When DyCu3S3 in R-3 is calculated with r2SCAN (remark: 4f moments left out), the magnetization M is 0.00 μB/atom.
We ran Boltzmann equation in r2SCAN on Al₂CO in R3̄m, rhombohedral and found that its wave-like tunneling fraction of the lattice thermal conductivity at 300 K from the Boltzmann transport equation with r2SCAN is 2.80 %, its r2SCAN Boltzmann-transport lattice thermal conductivity anisotropy (highest/lowest direction) at 300 K is 1.24, its r2SCAN BTE phonon thermal conductivity κ_ph in the direction of poorest heat conduction at 300 K is 14.71 W/(m·K), its mean relative phonon linewidth at 300 K (BTE, r2SCAN) is 1.44 % and its isotropic average of the lattice thermal conductivity at 300 K at the r2SCAN level is 15.89 W/(m·K).